Simulation summary

- niobium trialuminide [I4/mmm, #139], bound B–vacancy pair, with the vacancy on the Al site,, lowest-energy Al site, B coordinated by 4 Nb and 8 Al: DFT-r2SCAN d_min(B-Nb) 2.59 Å, d_min(B-Al) 2.86 Å, B offset from the closest perfect-lattice Al position (a vacancy) 0.00 Å
- zinc-blende boron arsenide, substitutional titanium on the boron site, 1 × 10²⁰ defects per cm³ in the -1 charge state, 2 unpaired spins each, titanium displaced to an interstitial-like position next to its vacated site, excluding scattering by free carriers: r²SCAN + T-matrix and Boltzmann transport (remark: this method missed its lab check on dopants that give free carriers; leaves out scattering by the defect's spin or reorientation) kL (T = 300 K, boundary scattering length 20 nm) 13.3 W/m·K, kL (T = 300 K, boundary scattering length 100 nm) 24.9 W/m·K, kL (T = 300 K, boundary scattering length 1000 nm) 40.2 W/m·K